DFT results

Q: What does DFT-r2SCAN give for RbSe (P-6m2, no. 187)?
A: The V/N is 39.2 Å³ per atom.

Task: estimate the DFT-PBEsol result for In5PSb4 (R3m, no. 160) (+3% biaxial strain parallel to (0001)).
Answer: V/N 34.1 Å³ per atom